tetragonal Sr<sub>8</sub>SiTe<sub>5</sub>Br<sub>2</sub> [I4/mmm]
functional: r2SCAN+rVV10
crystallographic density D<sub>x</sub>: 4.45 g/cm^3
decomposition energy (negative if stable): 33 meV/atom
E<sub>coh</sub> per atom: 4.03 eV atom⁻¹

Zr3Ta8C7 [C2/m]
functional: DFT (r2SCAN)
crystallographic density D<sub>x</sub>: 12.14 g/cm^3
decomposition energy (negative if stable): 121 meV/atom
E<sub>coh</sub> per atom: 8.13 eV atom⁻¹
electronic DOS g(E<sub>F</sub>): 0.36 per eV per atom

tetragonal niobium-germanium (Nb<sub>3</sub>Ge) [P4/mmm]
functional: DFT (r2SCAN)
crystallographic density D<sub>x</sub>: 8.43 g/cm^3
decomposition energy (negative if stable): 134 meV/atom
E<sub>coh</sub> per atom: 6.04 eV atom⁻¹
electronic DOS g(E<sub>F</sub>): 0.81 per eV per atom
observed: Nb3Ge (β-W type, Pm-3n): density 8.47 g/cm³ (X-ray density)

Na2BeI4 [I-42m]
functional: r2SCAN+rVV10
crystallographic density D<sub>x</sub>: 3.17 g/cm^3
decomposition energy (negative if stable): 87 meV/atom
E<sub>coh</sub> per atom: 2.74 eV atom⁻¹

SnSi2O5 [P21/c]
functional: DFT (r2SCAN)
crystallographic density D<sub>x</sub>: 3.27 g/cm^3
decomposition energy (negative if stable): 38 meV/atom
E<sub>coh</sub> per atom: 5.93 eV atom⁻¹

orthorhombic Ti<sub>12</sub>GeW<sub>2</sub>O<sub>32</sub> [Fmmm]
functional: r2SCAN+rVV10
crystallographic density D<sub>x</sub>: 5.09 g/cm^3
decomposition energy (negative if stable): 23 meV/atom
E<sub>coh</sub> per atom: 6.72 eV atom⁻¹

tetragonal sodium tetrahydroborate [P4<sub>2</sub>/nmc]
functional: r2SCAN+rVV10
crystallographic density D<sub>x</sub>: 1.20 g/cm^3
decomposition energy (negative if stable): -85 meV/atom
E<sub>coh</sub> per atom: 3.19 eV atom⁻¹
observed: NaBH4 (cubic, Fm-3m): density 1.074 g/cm³ (293 K)

tetragonal Li<sub>2</sub>Tl<sub>3</sub>AgIn<sub>6</sub>Se<sub>12</sub> [I-4]
functional: r2SCAN+rVV10
crystallographic density D<sub>x</sub>: 5.83 g/cm^3
decomposition energy (negative if stable): 95 meV/atom
E<sub>coh</sub> per atom: 3.24 eV atom⁻¹